Formula & Symmetry & Theory & Atomic volume [A^3/atom] \\
\hline
Ti$_{3}$Se$_{3}$S$_{2}$Te & Cm & rev-vdW-DF2 & 21.7 \\